Calculated properties

AlGa2PdPt2Zr3 (Amm2, No. 38) by DFT (r2SCAN) => G 71.9 GPa, Young modulus 188 GPa, Poisson's ratio ν 0.31, calculated density 9.83 g/cc, bulk modulus −V(∂P/∂V) 161 GPa, A^U 0.48
N3TaZr (Pnma, No. 62) by DFT (r2SCAN) => bulk elastic modulus 265 GPa